Calculated properties

We ran RPBE on Ir/Ag(111) (single adatom, 3% biaxial compression) (remark: not checked against measurements; functionals disagree on its spin) and found that its E$_{d}$ (hopping, easiest direction) is 0.096 eV.
We ran LAK on r²SCAN geometries on an O atom (bonded to 2 In and 1 Ga; 2.80 Å from the defect) at an O vacancy (charge +2; the missing O was bonded to 4 In; nearest metals In at 2.3 Å, In at 2.5 Å, In at 2.6 Å, Zn at 3.2 Å and In at 3.4 Å) in amorphous phase of In-Ga-Zn-O with 4:2:3 cation stoichiometry (remark: such values missed their lab check; a learned potential made the glass) and found that its NQCC C_Q for ¹⁷O is 2.94 MHz.
When the (F$_{\mathrm{O}}$–F$_{\mathrm{O}}$) defect complex in bromellite (beryllium monoxide) (in its lowest form at each charge) is calculated with HSE06 hybrid DFT (remark: not checked against measurements), the formation energy relative to the unstrained crystal at -1.5% hydrostatic volume strain, charge -2, Fermi energy at the valence band edge is 382 meV, the formation energy relative to the unstrained crystal at +1.5% hydrostatic volume strain, charge -2, Fermi energy at the valence band edge is -380 meV, the ΔE$_{form}$ (-2% biaxial strain, (001) plane, q = -2, E$_{F}$ at VBM) is 536 meV, the ΔE$_{form}$ (+2% biaxial strain, (001) plane, q = -2, E$_{F}$ at VBM) is -890 meV, the formation energy at -1% strain under [100] uniaxial stress relative to the unstrained crystal, charge state -2, energetically most favourable orientation, Fermi level at the valence band maximum is -3 meV and the formation energy at +1% strain under [100] uniaxial stress relative to the unstrained crystal, charge state -2, energetically most favourable orientation, Fermi level at the valence band maximum is -237 meV.
When a Ga atom (bonded to 4 N at 1.84 to 1.98 Å; 3.1 Å from the defect's centre; 4.2 Å into the GaN from the interface at the N face (000-1) of GaN) at a Ga vacancy (charge -3; 4.2 Å into the GaN from the interface at the N face (000-1) of GaN) in a stack of GaN(0001)–Al$_{2}$O$_{3}$ interface structure is calculated with PBEsol ΔSCF on HSE06 geometries (remark: atoms' shifts narrowly missed their lab check; one small model of the interface; the glass has partly ordered), the Ga 2p chemical shift relative to the same atom in the absence of the defect is -1.35 eV, the contribution of initial-state effects to the gallium 2p XPS shift compared with the same atom without the defect is -1.34 eV and the final-state (screening) contribution to the Ga 2p binding energy shift relative to the same atom in the defect-free structure is -0.01 eV.